Simulation summary

| formula | space group | system | functional | remark | product of resistivity and electron mean free path along the c direction [10⁻¹⁶ Ω m²] |
|---|---|---|---|---|---|
| BaRh2Ga | R-3m | - | r2SCAN | - | 74.10 |
| Zr2ZnGa3 | R-3m | - | r2SCAN | - | 27.15 |
| Ca2CdSnN | P4/mmm | - | r2SCAN | - | 12.78 |
| Ti2Se | P4/nmm | - | PBEsol | - | 66.70 |
| La3GeS2 | P-3m1 | - | r2SCAN | - | 23.77 |
| ScHfNi | P4/nmm | with the lattice vectors of YHfNi | PBEsol | - | 15.07 |
| SrZnAgSn2 | I-4m2 | - | PBEsol | - | 27.43 |
| GeSiC | P3m1 | - | PBEsol | - | 20.17 |
| BaIrRhC2 | I-4m2 | - | PBEsol | doubtful | 24.10 |
| CaNbP | P4/nmm | - | r2SCAN | - | 24.94 |
| Mo3Ru2Cu | P4/mmm | - | r2SCAN | - | 13.77 |
| Hf2ZnGa | P4/mmm | - | r2SCAN | doubtful: two programs disagree under PBEsol | 24.54 |
| Nb3Mo2Pd | P4/mmm | - | r2SCAN | - | 11.57 |
| LaAuZn3 | I4mm | with the lattice vectors of SrAuZn3 | PBEsol | - | 15.42 |
| Nb2In | I4/mmm | - | r2SCAN | - | 45.83 |
| YCu2GeP | I4mm | - | PBEsol | - | 6.590 |
| La2Zn2I | P-6m2 | - | r2SCAN | - | 15.98 |
| Mg2Au3Sb | P-3m1 | on the lattice of Mg2Ir3Sb | PBEsol | - | 11.37 |
| SrMgAg | P4/nmm | on the lattice of SrMgZn | PBEsol | - | 21.71 |
| WMo2 | P4/mmm | - | PBEsol | - | 6.557 |
| Ca2Pd3Au | R-3m | - | r2SCAN | - | 13.75 |
| Ta2Nb2CN | P-3m1 | - | r2SCAN | - | 10.13 |
| ZrNi2Si2 | I4/mmm | - | PBEsol | - | 7.108 |
| MgSc2Ir | P4/mmm | with the lattice vectors of MgSc2Ni | r2SCAN | - | 23.72 |